Calculations on a 2D sheet of ordered InSe0.5S0.5 in P-3m1 (4L) with PBE+D3(BJ) yield an E_vac − E_VBM of 5.6 eV.

Calculations on a 2D sheet of 2H-SnS2 in P-3m1 (2L) with PBE+D3(BJ) yield an E_vac − E_VBM of 6.7 eV. Experiment gives SnS2 (P-3m1) an ionisation energy of 6.44 eV (single crystal, 300 K, slight surface contamination, possible band bending, XPS).

With r2SCANh, we obtain for a (100) slab of HfSi4C5 in I-4 (10.6 Å thin film) (remark: doubtful: the step to a band edge, which was taken from another method's bands, may not hold here) an E_vac − E_VBM of 5.4 eV.

Calculations on a 2D sheet of 3R-MoTe2 (4L) with PBE0@PBE (remark: doubtful) yield an E_vac − E_VBM of 5.2 eV. When MoTe2 (P63/mmc) is measured, the ionisation energy is 4.9 eV ((0001) face, photoemission).

Calculations on a (11-20) slab of AlIn2Sb3 in P3m1 (9.1 Å thin film) with LAK yield an E_vac − E_VBM of 4.8 eV.

With HSE06@PBE, we obtain for a (110) slab of tetragonal GaAgS2 (8.2 Å thin film) an E_vac − E_VBM of 6.8 eV.

With GGA-PBE, we obtain for the (110) surface of chalcopyrite CuInS2 in I-42d (5.9 Å film) an E_vac − E_VBM of 5.2 eV. As measured, CuInS2 (I-42d) has an ionisation energy of 5.05 eV.

With GGA-PBEsol, we obtain for a (110) slab of zinc-blende AlN (18.6 Å thin film) an E_vac − E_VBM of 5.7 eV. As measured, AlN (P63mc) has an ionisation energy of 9.5 eV (air-exposed epitaxial film, unchanged after sputter and anneal, synchrotron ARUPS).

Calculations on the (110) surface of thortveitite-type Cd2As2O7 in C2/m (5.6 Å film) with GGA-PBE yield an E_vac − E_VBM of 7.4 eV.

Calculations on a 2D sheet of PVC2 with optB88-vdW (remark: doubtful) yield an E_vac − E_VBM of 6.4 eV.

Calculations on the (110) surface of chalcopyrite MgSiP2 in I-42d (16.2 Å film) with GGA-PBE yield an E_vac − E_VBM of 5.4 eV.

With LDA, we obtain for a neutral As-on-In antisite (next to 1 As and 5 Br) in a sheet of Bi2In2As3Br3 (20-atom cell) (remark: doubtful) an E_vac − E_VBM of 5.7 eV.

With GGA-PBEsol, we obtain for a (100) slab of ordered In0.6Al0.4P in I-4m2 (4.0 Å thin film) an E_vac − E_VBM of 5.4 eV.

Calculations on a (010) slab of GeSc2SeTe3 in Imm2 (8.8 Å thin film) with HSE yield an E_vac − E_VBM of 5.0 eV.

Calculations on a (100) slab of t-HfO2 (5.4 Å thin film) with PBE0@PBE yield an E_vac − E_VBM of 6.4 eV.

Calculations on a sheet of HfZr2Se6 in R-3 (1 layer) with GGA-PBE yield an E_vac − E_VBM of 5.7 eV.

With GGA-PBEsol, we obtain for a (100) slab of BaCO3 in C2/m (13.5 Å thin film) an E_vac − E_VBM of 5.4 eV.

With HSE, we obtain for a (110) slab of CsCl-type CsI (6.4 Å thin film) an E_vac − E_VBM of 5.7 eV. Measurements on CsI (Pm-3m) find an ionisation energy of 6.4 eV (photoemission threshold).

Calculations on a (100) slab of Pb4S2SeTe in C2/m (7.0 Å thin film) with r²SCAN yield an E_vac − E_VBM of 5.4 eV.

With vdW-DF2, we obtain for a (010) slab of Pb2O3 in Cmcm (16.6 Å thin film) an E_vac − E_VBM of 5.3 eV.

With LDA, we obtain for a (010) slab of CoIn2Na3O6 in C2/m (4.7 Å thin film) an E_vac − E_VBM of 3.8 eV.

With r²SCAN, we obtain for a (11-20) slab of ordered InAs0.5Sb0.5 in P3m1 (4.4 Å thin film) an E_vac − E_VBM of 5.4 eV.

Calculations on the (0001) surface of beta-Si3N4 in P63/m (5.9 Å film) with GGA-PBEsol yield an E_vac − E_VBM of 6.2 eV.

Calculations on the (100) surface of SiGe in Iba2 (10.2 Å film, hydrogen-capped) with GGA-PBEsol yield an E_vac − E_VBM of 4.1 eV.